{"formula": "ZrCo2As2", "sg": "#129", "xc": "MS0", "computed energy gap [eV]": 0.0}
{"formula": "In5AlAs6", "sg": "Pm", "case": "neutral As vacancy (site 3 of 6), 24-atom cell", "xc": "DFT-r2SCAN", "mean outward displacement of first-shell atoms from the defect site [Å]": -0.183, "displacement d_max of the most displaced host atom [Å]": 0.576}
{"formula": "Sc2AlNbO7", "sg": "#8", "xc": "r2SCAN+rVV10", "electron effective mass m* [mₑ]": 2.02}
{"formula": "Ca2Zn4AlGe3", "sg": "#115", "case": "neutral Al self-interstitial (Al_i), 40-atom cell, from the pure elements", "xc": "DFT-HSE06", "remark": "doubtful: it includes the strain energy of another functional's geometry", "formation energy [eV]": 3.1}
{"formula": "MgLaIrGe2", "sg": "#119", "case": "(100) facet, 10.4 Å film", "xc": "optB86b-vdW", "DOS near EF (about ±0.2 eV) [states/eV per atom]": 0.576}
{"formula": "Ca2MgAu4Ga3", "sg": "P-4m2", "case": "neutral Au-on-Ga antisite (4-fold site), 30-atom cell, from the pure elements", "xc": "r2SCAN+SOC", "remark": "doubtful: it includes the strain energy of another functional's geometry", "formation energy [eV]": 0.1}
{"formula": "WPtCu", "sg": "P4/nmm", "case": "(100) surface, 5.5 Å film", "xc": "BEEF-vdW", "work function [eV]": 4.9}
{"formula": "B3P2As", "sg": "#25", "case": "neutral B vacancy (VB) (site 3 of 4), 24-atom cell, from the pure elements", "xc": "MS2", "remark": "doubtful: it includes the strain energy of another functional's geometry", "formation energy [eV]": 3.5}
{"formula": "MgPb2SSe2", "sg": "#156", "xc": "PET-OMat-S (machine-learned potential)", "C44 [GPa]": 33.93, "Hill-averaged Poisson ratio": 0.282, "isotropic aggregate VP [km s⁻¹]": 3.507, "isotropic aggregate VS [km s⁻¹]": 1.932, "Debye characteristic temperature from elastic data [K]": 216.9}
{"formula": "RbCaF3", "sg": "#127", "case": "(100) facet, 12.5 Å film", "xc": "r2SCAN+D3(BJ)-ATM", "ionisation energy [eV]": 7.7}
{"formula": "Hf6Sb2As", "case": "(10-10)-oriented slab, about 13 Å thick (on the ordered crystal's own axes), with Nb for the outermost Hf", "xc": "DFT-r2SCAN", "work function [eV]": 4.1}
{"formula": "Cu3AgPb2Te6", "sg": "#1", "xc": "DFT-r2SCAN", "V/N [Å³ per atom]": 31}
{"formula": "CrPd2Au", "sg": "P4/mmm", "case": "Pt substituting for Au, 1 in 8", "xc": "PET-OMat-S (machine-learned potential)", "energy of substitution [eV]": -0.2}
{"formula": "MnCu3Al4", "sg": "#123", "case": "(110) facet, 10.3 Å film", "xc": "DFT-HSE06", "total magnetic moment per atom [μ_B/atom]": 0.4}
{"formula": "CuMn4GaSe8", "sg": "#119", "xc": "PBEsol+DMFT", "largest long-lived d-shell local moment in the paramagnetic state [Bohr magnetons]": 3.941, "maximum instantaneous local moment of a d shell [Bohr magnetons]": 4.064}
{"formula": "In4AlP2Sb3", "sg": "#5", "case": "(100) facet, 14.6 Å film", "xc": "DFT-PBEsol", "electron affinity χ [eV]": 3.6}
{"formula": "RbNbS3", "sg": "Cmc21", "case": "(010) surface, 12.2 Å film", "xc": "DFT-PBEsol", "average nearest-neighbor distance ⟨dNN⟩ [Å]": 2.524, "separation of the film's two opposite outermost atomic planes [Å]": 10.16, "smallest interatomic separation [Å]": 2.251}
{"formula": "Ni3Cu4", "sg": "#12", "case": "(001) facet, 15.6 Å film", "xc": "r2SCAN+rVV10", "DOS near EF (about ±0.2 eV) [states/eV per atom]": 0.726, "spin polarization around the Fermi energy [%]": -52.12, "maximum spin magnetic moment on a single atom [Bohr magnetons]": 0.699}
{"formula": "In8PAs6Sb", "sg": "Fmm2", "case": "neutral P-on-In antisite (next to 4 As), 32-atom cell, from the pure elements", "xc": "DFT-r2SCAN", "formation energy [eV]": 2.6}
{"formula": "Cu2Ti3CrS8", "sg": "#166", "case": "N dopant on a S site (NS) (next to 1 Cu and 3 Ti), 1 in 16", "xc": "DFT-HSE06", "remark": "not the ground state; doubtful", "spin polarization around the Fermi energy [%]": -60.20, "net spin magnetisation per cell [Bohr magnetons]": 5}
{"formula": "BaLaAl2Ge2", "sg": "P-3m1", "xc": "OFR2", "DOS near EF (about ±0.4 eV) [states/eV per atom]": 0.453}
{"formula": "Cs3PtO4", "sg": "#139", "xc": "rev-vdW-DF2", "DOS near EF (about ±0.4 eV) [states/eV per atom]": 0.952}
{"formula": "Mg4IrCu", "sg": "#123", "case": "neutral interstitial C (C_i), 24-atom cell, from the pure elements", "xc": "AM05", "remark": "doubtful: it includes the strain energy of another functional's geometry", "formation energy [eV]": 1.7}
{"formula": "MoNiAs", "sg": "#189", "case": "(10-10) facet, 20.6 Å film", "xc": "DFT-PBEsol", "surface energy σ [J m⁻²]": 2.1}